First-principles data

Task: estimate the rev-vdW-DF2 result for CH₂CNHC_ads on nickel (111).
Answer: sum of net atomic Bader charges over the adsorbate -0.65 e, ΔΦ (after minus before adsorption) at one adsorbate per 0.85 nm² -0.82 eV and maximum harmonic vibrational wavenumber of the adsorbate 3313 cm-1

Task: estimate the DFT-LDA result for wurtzite GaN with Ca on 8.33% of the cation sites and Si on 8.33% of the cation sites ((0001) film at -2% biaxial strain, one quasi-random Ga40Ca4Si4N48 cell, single domain) (remark: not checked against measurements).
Answer: stiffness matrix element C11 351 GPa, stiffness matrix element C12 155 GPa, stiffness matrix element C13 117 GPa, stiffness matrix element C33 387 GPa and stiffness matrix element C44 76 GPa

Task: estimate the DD-r2SCAN + one-dimensional multiphonon theory with HSE06 coupling result for a defect pair of silicon-site magnesium and a carbon-site vacancy in 4H-carborundum (#186) (on the hexagonal site of C and the quasi-cubic site of Si, magnetic moment 1 μB at charge -1 and 0 μB at charge -2, metastable configuration at charge -1) (remark: such values missed their lab check badly, and real capture can be far faster).
Answer: direct multiphonon electron capture cross-section at 300 K, charge state -1 3.4e-16 cm²

Task: estimate the r2SCAN-D4//ωB97X-D3(BJ) result for dissociative electron capture by gaseous GeF₂Cl to give GeF₂⁻ and atomic chlorine (remark: not checked against measurements).
Answer: minimum energy thermochemically required for the reaction at 0 K 0.99 eV